Computed values

Task: estimate the rVV10 result for PtNb₂Se₆ (C2/m, no. 12) (remark: without LO-TO splitting).
Answer: highest optical phonon frequency at Γ 273 cm-1

Task: estimate the r2SCAN+D3(BJ) result for GaGeS (C2/m, no. 12).
Answer: calculated band gap Eg 0.42 eV

Task: estimate the DFT (r2SCAN) result for Ti₂Cr₂AlC₃ (P6₃/mmc, no. 194).
Answer: cell parameter a 3.003 Å and unit-cell edge length c 22.72 Å

Task: estimate the PET-OMAD-S (machine-learned potential) result for Sb_Sn in SnGe₅Si₂ (I4̄, no. 82) (1 of 5 replaced).
Answer: substitutional energy 0.44 eV